First-principles data

BaCa in P4/nmm, (100) surface, 9.3 Å film; r2SCAN+SOC; density of states within about 0.2 eV of the Fermi level: 1.347 states/eV per atom
niobium germanide NbGe, slab cut parallel to the (001) plane, roughly 10 Å in thickness, outermost Nb sites occupied by Ta; MS-PBEl; density of states within about 0.2 eV of the Fermi level: 0.446 states/eV per atom